Computed values

We ran HSE06 on MoP2 (space group No. 36) (ε_biax = -0.8% in the (001) plane) and found that its mean density of states in a window of roughly ±0.2 eV centred on E_F is 0.111 states/eV per atom, its E_strained − E_unstrained is 2.423 meV atom⁻¹ and its half-trace of the in-plane stress tensor (compression negative) is -3.454 GPa.
When LaZn3Al (space group No. 107) (under an applied pressure of 8 GPa) is calculated with PBEsol, the mean density of states in a window of roughly ±0.2 eV centred on E_F is 0.434 states/eV per atom.
We ran PBEsol on Au4Ga3Bi3 (space group No. 156) (ε_biax = -0.5% in the (0001) plane) and found that its cell volume per atom is 22.9 Å³/atom.
We ran rev-vdW-DF2 on C12H4I4O2S4 (space group No. 2) (ε_biax = +0.5% in the (100) plane) and found that its calculated VBM–CBM gap is 0.00 eV.